Compound	Case	Theory	Remark	Quadrupole coupling C_Q of ¹¹⁵In [MHz]	Field-gradient asymmetry η
low-density non-crystalline InGaZnO4 (mass density 4.75 g/cm³)	In atom (bonded to 4 O at 2.02 to 2.09 Å), defect-free, melt-quenched sample 7	r²SCAN	such values missed their lab check, which had only other elements; a learned potential made the glass	364	0.10